## supported Re4 cluster on the bare (10$\bar{1}$0) facet of ZnO in the wurtzite (B4) structure, most favorable stacked or standing-up configuration
r2SCAN+rVV10 results
minimum intra-cluster Re-Re bond length: 2.15 Å
shortest distance to a surface O atom: 2.01 Å
Bader charge transfer from the cluster to the support (positive when the cluster loses electrons): 1.36 e
net Hirshfeld spin moment of the cluster: 0.0 μ_B
E$_{adh}$ (vs. isolated cluster at its as-adsorbed geometry, positive if bound): 7.62 eV